First-principles data

crystal; space group; system; theory; remark; result
InGa2Al3As6; R3; -; r2SCAN meta-GGA; -; formation enthalpy -0.52 eV per atom
AgC6F5; Cmcm; +3.38% shear strain between [001] and [100]; r2SCAN+D3(BJ); -; effective mass of electrons 1.41 m_0
germanium tetrachloride; I-42m, no. 121; 6 GPa; DFT-LDA; doubtful; directionally averaged hole effective mass (harmonic mean) 1.433 m_0
Na3SF; Pm-3m, no. 221; -; DSH; -; "strong-absorption edge at α = 10 × 10⁴ cm⁻¹ 5.426 eV; R at 589 nm 6.984 %; real refractive index (589 nm) 1.718; k at 589 nm 0.000; real refractive index (193 nm) 2.198; k at 193 nm 0.378"